Simulation summary

Within r2SCAN, substitutional ruthenium on the aluminum site (RuAl) in AlOs (space group Pm-3m) (rich limits set by the pure elements or spontaneous vacancies, ignoring other compounds) (remark: not checked against measurements) is found to have a heat of solution of bulk ruthenium at the Os-rich limit of 0.89 eV and a heat of solution of bulk ruthenium at the Al-rich limit of 1.77 eV.
Within r2SCAN, substitutional bismuth on the nickel site (BiNi) in Ni2Si (space group Pnma) (the lowest of the inequivalent sites, rich limits set by the pure elements or spontaneous vacancies, ignoring other compounds) (remark: not checked against measurements) is found to have a heat of solution of bulk bismuth at the Ni-rich limit of 5.91 eV and a heat of solution of bulk bismuth at the Si-rich limit of 5.12 eV.
One Ar atom in amorphous CaMgSi2O6 (at one cell's lowest site, centred 2.65 Å from the nearest atom of the undisturbed glass, closest contact Ar to Ca 2.78 Å) was studied in r²SCAN+rVV10 (remark: not checked against measurements; a learned potential made the glass), where its solution energy (relative to the free gas, negative if bound) equals 0.65 eV and its zero-point energy correction to the solution energy equals 0.03 eV.
Substitutional bismuth on the titanium site (BiTi) in Ti5Si3 (space group P63/mcm) (the lowest of the inequivalent sites) was studied in PBEsol on r²SCAN geometries (remark: not checked against measurements), where its Bi impurity formation energy, referenced to bulk Bi and bulk Ti equals 3.23 eV.